Computed values

- Nd₂WO₆ (space group P2/c): r²SCAN+U with the gap of HSE06, with independent particles k_film(193 nm) 0.99, refractive index n of the film at 193 nm 2.26
- Ca₂InGa₂GeSi₂O₁₂F (space group P2₁/m): G0W0 with spin-orbit coupling theoretical band gap 6.28 eV
- In2VTe4 (space group P-3m1), (0001) surface: r²SCAN+rVV10 valence band maximum below the vacuum level 4.50 eV
- Ti₅WO₁₃ (space group C2): HSE06 hybrid DFT theoretical smallest direct gap 3.53 eV, theoretical band gap with SOC 3.50 eV, crystal density 5.20 g/cm3, energy above the lowest-energy combination of other phases 54 meV/atom
- Cu₂Au₂SiSe₄ (space group I222): r²SCAN+D4 V/N 22.1 Å^3/atom
- Hf₈C₃N₂ (221) (space group C2/m): r2SCAN meta-GGA work function 3.58 eV
- NbO₂ (011) (space group P2₁/c): r²SCAN+rVV10 (remark: perhaps lowered by a distortion) E_surf 1.19 J/m²
- MgGa₄Al₃ (space group P4/mmm): DFT (PBEsol) crystal density 4.66 g/cm3, D(EF) 0.37 per eV per atom
- Co₃Ga₄ (space group Im3̄m): r2SCAN meta-GGA (remark: the magnetic order is undecided) maximum magnetic moment on an individual atom 0.78 μB, magnetisation μ0M 0.00 T, abs(P(EF)) 0.00 %, magnetic energy difference ΔE = E_other − EFM (lowest-energy other order) -4 meV per magnetic atom
- Ti4NbCN4 (space group I4/mmm): r2SCAN meta-GGA Allen-Dynes logarithmic average frequency ωln calculated with the r2SCAN functional 30.8 meV, defect-free London length λL with the r2SCAN functional 38 nm, ξ0 (clean limit, r2SCAN) 32 nm, relative spread of the superconducting gap Δk across the Fermi surface in r2SCAN 31 %, λ⟨ω²⟩ (r2SCAN) 1340 meV²
- Sc2WO6 (space group P2/c): r²SCANh theoretical smallest direct gap 3.82 eV, crystal density 6.08 g/cm3
- KAl₂GeAs (space group P3̄m1): HSE06 hybrid DFT theoretical smallest direct gap 0.65 eV
- SrGa₂O₄ (space group Pnma): r2SCAN meta-GGA enthalpy of formation -2.36 eV/atom
- K₁₁In(PO₄)₄ (space group P1): r²SCAN+rVV10 enthalpy of formation -2.37 eV/atom
- Mg₂SiSe₄ (space group I4̄): r²SCAN+rVV10 net magnetization 0.00 μ_B/atom
- PbLa₂Te₄ (211) (space group I4̄2d): r²SCAN+rVV10 E_surf 0.57 J/m²
- LaTa₃O₉ (space group Pnma): Boltzmann equation in the hybrid HSE06 fractional contribution of the wave-like channel to κph at T = 300 K (BTE, HSE06 force constants) 23.73 %, mean relative phonon linewidth at 300 K (HSE06) 2.6 %
- MnPt3O8 (space group R-3m), temperature: 300: Boltzmann equation in r²SCAN mean relative phonon linewidth at 300 K (BTE, r2SCAN) 0.25 %, fraction of the phonon thermal conductivity carried by interband tunneling at 300 K (r2SCAN BTE) 0.46 %
- Ge₂TeS (space group R3m): r²SCAN+rVV10 enthalpy of formation -0.09 eV/atom
- CdSn₂O₅ (space group Cmcm): r²SCAN+rVV10 K0 157 GPa
- TiNbRu₂ (110) (space group Cmmm): r2SCAN meta-GGA E_surf 2.50 J/m²
- Li₅Ag₂As (space group P4/mmm): r2SCAN meta-GGA maximum magnetic moment on an individual atom 0.06 μB, magnetisation μ0M 0.05 T, abs(P(EF)) 15 %, magnetic energy difference ΔE = E_other − EFM (lowest-energy other order) 5 meV per magnetic atom
- K₂PdTe (space group Cmcm): r²SCAN+rVV10 theoretical band gap 0.97 eV
- Zn₂Sn₂SbAs₃ (space group C2): r²SCAN+rVV10 K0 60 GPa
- CdZn₇Se₈ (space group F4̄3m): r2SCAN meta-GGA net magnetization 0.00 μ_B/atom
- SnGe₄Se₅ (space group R3m): r²SCAN+rVV10 modulus of rigidity 25 GPa, modulus of elasticity 60 GPa
- Hf14Zr2C9 (space group R-3m): r²SCAN, from the Fermi surface average Drude plasma frequency 2.12 eV
- LiMg₂Be₈AlN₈ (space group C2/m), gap: HSE06, wavelength: 589, thickness: 500: an independent-particle absorption spectrum (r²SCAN, shifted to HSE06's gap) theoretical absorption onset relative to the band gap 1.43 eV, refractive index n (λ = 589 nm) 2.08, birefringence Δn at 589 nm 0.088
- FeCoAs2 (space group Pmn21): r2SCAN meta-GGA enthalpy of formation -0.13 eV/atom
- NaBaBr₃ (space group Pnma), temperature: 300: Boltzmann equation in PET-MAD, on a structure that the potential relaxed and DFT didn't direction-averaged lattice thermal conductivity at 300 K from the phonon BTE with a machine-learning interatomic potential 0.43 W m⁻¹ K⁻¹, κL along the highest-κL direction (BTE, MLIP, 300 K) 0.48 W m⁻¹ K⁻¹, min. principal κL (300 K, BTE, MLIP) 0.39 W m⁻¹ K⁻¹, ratio of κL along the most conductive direction to that along the least conductive at 300 K (Boltzmann transport, ML interatomic potential) 1.24, average lattice thermal conductivity without isotope scattering at 300 K from the Boltzmann transport equation with a machine-learned interatomic potential 0.43 W m⁻¹ K⁻¹, average phonon linewidth-to-frequency ratio at 300 K from the Boltzmann transport equation with a machine-learned interatomic potential 7.00 %
- NaGaTe2 (space group Pmc21): r2SCAN meta-GGA theoretical smallest direct gap 0.86 eV
- LiNbO3-type ZnSnO₃, carriers: electrons: PBEsol, with the gap widened to HSE06's ion-clamped dielectric constant (Eg increased to the HSE06 value) 4.2, static dielectric constant ε0 with a scissor correction to the HSE06 gap 16.8